[SevenNet-l3i5 (machine-learned potential)] Ce1 Pb1 Zn1 (space group P6_3/mmc) (remark: without LO-TO splitting): highest optical phonon frequency at Γ = 149 cm^-1